{"formula": "Nb", "sg": "Im-3m", "case": "dissolved Mn", "xc": "DFT-r2SCAN", "remark": "this method missed its lab check; this route is in doubt", "equilibrium Ea for interstitial diffusion, from the ground-state site [eV]": 2.72}
{"formula": "TaN", "sg": "No. 187", "case": "Zn impurity, chemical potentials bounded by the elemental phases or spontaneous vacancy formation, competing compounds not considered", "xc": "optB86b-vdW on r2SCAN geometries", "remark": "not checked against measurements", "Ta-rich equilibrium activation enthalpy of interstitial diffusion, with its most stable site as the zero of energy [eV]": 8.28, "N-rich equilibrium activation enthalpy of interstitial diffusion, with its most stable site as the zero of energy [eV]": 10.95}
{"formula": "IrSi", "sg": "No. 62", "case": "Sb impurity, chemical potentials bounded by the elemental phases or spontaneous vacancy formation, competing compounds not considered", "xc": "DFT-r2SCAN", "remark": "not checked against measurements", "Ir-rich equilibrium activation enthalpy of interstitial diffusion, with its most stable site as the zero of energy [eV]": 5.79, "Si-rich equilibrium activation enthalpy of interstitial diffusion, with its most stable site as the zero of energy [eV]": 4.33}
{"formula": "MoC", "sg": "No. 187", "case": "Be impurity, chemical potentials bounded by the elemental phases or spontaneous vacancy formation, competing compounds not considered", "xc": "PBEsol on r2SCAN geometries", "remark": "not checked against measurements", "Mo-rich equilibrium activation enthalpy of interstitial diffusion, with its most stable site as the zero of energy [eV]": 4.35, "C-rich equilibrium activation enthalpy of interstitial diffusion, with its most stable site as the zero of energy [eV]": 4.35}
{"formula": "NbSi2", "sg": "No. 180", "case": "Ga impurity, chemical potentials bounded by the elemental phases or spontaneous vacancy formation, competing compounds not considered", "xc": "PBEsol on r2SCAN geometries", "remark": "not checked against measurements", "Nb-rich equilibrium activation enthalpy of interstitial diffusion, with its most stable site as the zero of energy [eV]": 4.60, "Si-rich equilibrium activation enthalpy of interstitial diffusion, with its most stable site as the zero of energy [eV]": 3.61}
{"formula": "TaSi2", "sg": "No. 180", "case": "Sn impurity, chemical potentials bounded by the elemental phases or spontaneous vacancy formation, competing compounds not considered", "xc": "optB86b-vdW on r2SCAN geometries", "remark": "not checked against measurements", "Ta-rich equilibrium activation enthalpy of interstitial diffusion, with its most stable site as the zero of energy [eV]": 6.67, "Si-rich equilibrium activation enthalpy of interstitial diffusion, with its most stable site as the zero of energy [eV]": 5.99}
{"formula": "MoN", "sg": "No. 62", "case": "Ta impurity, chemical potentials bounded by the elemental phases or spontaneous vacancy formation, competing compounds not considered", "xc": "optB86b-vdW on r2SCAN geometries", "remark": "not checked against measurements; the perfect host can distort, which makes this less sure; this route is in doubt", "Mo-rich equilibrium activation enthalpy of interstitial diffusion, with its most stable site as the zero of energy [eV]": 10.27, "N-rich equilibrium activation enthalpy of interstitial diffusion, with its most stable site as the zero of energy [eV]": 11.34}
{"formula": "W2C", "sg": "No. 162", "case": "Ta impurity, chemical potentials bounded by the elemental phases or spontaneous vacancy formation, competing compounds not considered", "xc": "PBEsol on r2SCAN geometries", "remark": "not checked against measurements", "W-rich equilibrium activation enthalpy of interstitial diffusion, with its most stable site as the zero of energy [eV]": 8.30, "C-rich equilibrium activation enthalpy of interstitial diffusion, with its most stable site as the zero of energy [eV]": 8.40}
{"formula": "Ta4N5", "sg": "I4/m", "case": "dissolved Ga, rich limits set by the pure elements or spontaneous vacancies, ignoring other compounds", "xc": "DFT-r2SCAN", "remark": "not checked against measurements; this route is in doubt", "Ta-rich equilibrium activation enthalpy of interstitial diffusion, with its most stable site as the zero of energy [eV]": 4.43, "N-rich equilibrium activation enthalpy of interstitial diffusion, with its most stable site as the zero of energy [eV]": 6.03}
{"formula": "HfB2", "sg": "No. 191", "case": "Be impurity, chemical potentials bounded by the elemental phases or spontaneous vacancy formation, competing compounds not considered", "xc": "optB86b-vdW on r2SCAN geometries", "remark": "not checked against measurements; may not be converged with the cell's size; this route is in doubt", "Hf-rich equilibrium activation enthalpy of interstitial diffusion, with its most stable site as the zero of energy [eV]": 8.47, "B-rich equilibrium activation enthalpy of interstitial diffusion, with its most stable site as the zero of energy [eV]": 6.90}
{"formula": "TiSi", "sg": "No. 62", "case": "Ta impurity, chemical potentials bounded by the elemental phases or spontaneous vacancy formation, competing compounds not considered", "xc": "DFT-r2SCAN", "remark": "not checked against measurements", "Ti-rich equilibrium activation enthalpy of interstitial diffusion, with its most stable site as the zero of energy [eV]": 6.90, "Si-rich equilibrium activation enthalpy of interstitial diffusion, with its most stable site as the zero of energy [eV]": 8.51}
{"formula": "ZrC", "sg": "No. 225", "case": "Re impurity, chemical potentials bounded by the elemental phases or spontaneous vacancy formation, competing compounds not considered", "xc": "DFT-r2SCAN", "remark": "not checked against measurements", "Zr-rich equilibrium activation enthalpy of interstitial diffusion, with its most stable site as the zero of energy [eV]": 6.95, "C-rich equilibrium activation enthalpy of interstitial diffusion, with its most stable site as the zero of energy [eV]": 8.09}
{"formula": "Ta2C", "sg": "P-3m1", "case": "dissolved Ir, rich limits set by the pure elements or spontaneous vacancies, ignoring other compounds", "xc": "PBEsol on r2SCAN geometries", "remark": "not checked against measurements", "Ta-rich equilibrium activation enthalpy of interstitial diffusion, with its most stable site as the zero of energy [eV]": 6.97, "C-rich equilibrium activation enthalpy of interstitial diffusion, with its most stable site as the zero of energy [eV]": 7.97}